## Y2HfO3 in I4/mmm
r2SCAN meta-GGA results
ρ × λ parallel to the c axis: 43.19 10⁻¹⁶ Ω m²

## GeNi2SiTi2 in R3m
DFT-LDA results
formation energy from the elements: -0.81 eV/atom